DFT results

Ir4Cd (R-3m) was studied in LAK, where its calculated bandgap equals 0.00 eV.